gaseous La(OH)2, name: dihydroxolanthanum by ωB97M-V//ωB97X-D3(BJ) → proportion of La 6s character in the extra electron's orbital in the optimised anion structure 73 %, proportion of La 5d character in the extra electron's orbital in the optimised anion structure 10 %, portion of the geometry-optimised anion's extra-electron orbital falling outside the shells occupied in the free atoms 16 %, r.m.s. radius of the attached electron's orbital in the geometry-optimised anion 3.2 Å
Sr10Al4Si6O (space group Immm), r2SCAN structure, axes a < b < c by LAK → product of bulk resistivity and electron mean free path for current along a, with constant mean free path 40.1 ×10⁻¹⁶ Ω m², product of bulk resistivity and electron mean free path for current along b, with constant mean free path 2980 ×10⁻¹⁶ Ω m², ρ₀λ product along c (constant mean free path approximation) 2320 ×10⁻¹⁶ Ω m², ρλ (constant λ, from direction-averaged σ) 117 ×10⁻¹⁶ Ω m²